Computed values

Al2SiO5 (space group Cmcm)
functional: SCAN
remark: doubtful: it includes the strain energy of another functional's geometry
E − E(P$\bar{1}$): 107.6 meV atom⁻¹

AgAl$_{3}$ (space group #221)
functional: EAM (force field)
E − E(P$\bar{1}$): 0.55 meV atom⁻¹